Calculated properties

| crystal | space group | case | theory | lowest optical-branch frequency at the BZ center (negative for an imaginary mode) [cm-1] |
|---|---|---|---|---|
| Ag$_3$TiAl$_4$ | P4/mmm | lattice fixed to that of Ag$_3$CoAl$_4$ | r2SCAN | 68.23 |
| AgCuIn$_2$Te$_4$ | I-42m | -2% (001) biaxial strain | N12 | 39.23 |
| Ti$_2$MoB$_2$ | P4/mbm | - | HSE06 | 191.9 |
| Hf$_3$In | Pm-3n | under 6 GPa pressure | HSE06 | 84.02 |